DFT results

Ag5Cu [Amm2, #38] / MEAM (force field) / compression modulus: 117 GPa
La2AgIn3 [P3m1, #156] / PBEsol / compression modulus: 61 GPa
Ag4Ga4Se7S [P1, #1] / SevenNet-0 (machine-learned potential) / compression modulus: 47 GPa
FeGa2Al6 [P-62m] / SevenNet-l3i5 (machine-learned potential) / compression modulus: 72 GPa
Cu4CoSnSiS7 [P1] / PBEsol (remark: not the ground state) / compression modulus: 87 GPa
Cd2HgSe2Te [Cm] / PET-OMat-S (machine-learned potential) / compression modulus: 39 GPa
HfZrTiNi4As2P2 [Pm] / SevenNet-0 (machine-learned potential) / compression modulus: 142 GPa
Y2CuAs2 [P63/mmc, #194] / PET-MAD-S 1.6 (machine-learned potential) / compression modulus: 82 GPa
Li2SiS3 [Cmc21] / PBEsol / compression modulus: 39 GPa
InSbTe2 [R-3m, #166] / PBEsol / compression modulus: 40 GPa
Co5Al2Ga4 [Imm2, #44] / MACE-MPA-0 (machine-learned potential) / compression modulus: 158 GPa
RhCu3Ga3 [P63/m] / PBEsol / compression modulus: 152 GPa